DFT results

rev-vdW-DF2 predicts that Ir(hfac)(CO)2 adsorbed on Ir(111) precovered with 5.6 CO per nm² (1.61 nm² cell, hfac: hexafluoroacetylacetonate) has an adsorbate net charge from Bader charge analysis of -0.59 e, a Δφ on adsorption of -0.05 eV and a highest harmonic wavenumber of the adsorbate of 2970 1/cm.
rev-vdW-DF2 predicts that the (CH3)3CNH2 adsorbate on molybdenum (110) with ethylbenzene preadsorbed at an areal density of 1.7 nm⁻² (1.75 nm² cell, PhEt: ethylbenzene) (remark: the search may have missed a lower arrangement of the layer) has an adsorbate net charge from Bader charge analysis of -0.03 e, a Δφ on adsorption of -0.28 eV and a highest harmonic wavenumber of the adsorbate of 3326 1/cm.
rev-vdW-DF2 gives RhCl2 on P/Rh(211) at an P precoverage of 3.7 atoms/nm² (1.07 nm² cell) an adsorbate net charge from Bader charge analysis of -0.53 e, a Δφ on adsorption of 0.04 eV and a highest harmonic wavenumber of the adsorbate of 240 1/cm.